First-principles data

Crystal; Case; Theory; Remark; Scatter (1σ) of the centroid of the O K-edge absorption (over 31 sites) [eV]; Centroid of the O K-edge absorption (over 528 to 548 eV, with 1 eV broadening, calibrated to ZnO's measured peak, mean over the 3 sites where it's bonded to 2 In and 1 Ga) [eV]; Centroid of the O K-edge absorption (over 528 to 548 eV, with 1 eV broadening, calibrated to ZnO's measured peak, mean over the 3 sites where it's bonded to 2 In, 1 Ga and 1 Zn) [eV]; Centroid of the O K-edge absorption (over 528 to 548 eV, with 1 eV broadening, calibrated to ZnO's measured peak, mean over the 6 sites where it's bonded to 3 In) [eV]; Centroid of the O K-edge absorption (over 528 to 548 eV, with 1 eV broadening, calibrated to ZnO's measured peak, mean over the 4 sites where it's bonded to 3 In and 1 Ga) [eV]; Centroid of the O K-edge absorption (over 528 to 548 eV, with 1 eV broadening, calibrated to ZnO's measured peak, mean over the 3 sites where it's bonded to 1 In, 1 Ga and 2 Zn) [eV]
amorphous oxide with a metal composition of In:Ga:Zn = 3:1:1; O atom (of those within 4 Å) whose 1s level changes most at an O vacancy (charge 0); LAK with a full core hole on r2SCAN geometries; "such values missed their lab check; a learned potential made the glass; some sites may ionize in a larger cell; some sites aren't minima in HSE06; some sites include a lasting rearrangement of the glass"; 0.24; 538.60; 538.30; 538.32; 538.26; 538.54